DFT results

When cyclo[CH2CHCHCHCHCH] adsorbed on Ru(10-15) is calculated with rev-vdW-DF2, the shortest bond from adsorbate C to surface Ru is 2.15 Å and the longest C-C bond length within the adsorbate is 1.52 Å.